Calculated properties

low-density a-InGaZnO<sub>4</sub> (ρ = 4.75 g/cm³), O atom (bonded to 3 In and 1 Ga; 3.19 Å from the defect) at interstitial H (charge -1; as H on metal; nearest metals Ga at 1.7 Å, In at 2.0 Å, In at 2.4 Å, In at 3.2 Å and Ga at 3.4 Å) / HSE06 on r²SCAN geometries (remark: such values missed their lab check; a learned potential made the glass; usually not the lowest form at this charge) / oxygen-17 quadrupolar coupling C_Q -2.89 MHz